- Zr3TiGe4Si4 (space group C222): PET-OMat-S (machine-learned potential) formation energy from the elements -0.51 eV per atom
- monoclinic MgTiO$_3$ (magnesium titanate) (space group C2/m, No. 12), (001) facet, film thickness 17.8 Å: rigid-ion Morse (force field) surface energy γ 1.02 J m⁻²